Calculated properties

## La6MoO12 (R-3)
derived from AMSET without the carriers' screening of phonons (r2SCAN's bands fitted to HSE06's, with spin-orbit coupling), and from the phonons' Boltzmann equation (r2SCAN) results
peak figure of merit with electrons at 900 K for the lattice scaled from 300 K: 0.020

## Cu₃NaO₂ (Ibam, no. 72), temperature: 300
derived from AMSET without the carriers' screening of phonons (r2SCAN's bands fitted to HSE06's, with spin-orbit coupling), and from the phonons' Boltzmann equation (r2SCAN+U) results
peak figure of merit with electrons at 900 K for the lattice scaled from 300 K: 0.56